r2SCAN, intrinsic part, bands filled at 300 K predicts that hexagonal Pt13Ag3 (P-6m2, hexagonal) has a σSH (r2SCAN, spin ∥ spin current) of 168 ħ/e S/cm and a spin Hall conductivity (r2SCAN) of 1875 ħ/e S/cm.
r2SCAN, intrinsic part, bands filled at 300 K predicts that hexagonal YZnGe (P6_3/mmc, hexagonal) (remark: two meshes differ by 32) has a σSH (r2SCAN, spin ∥ spin current) of 8 ħ/e S/cm.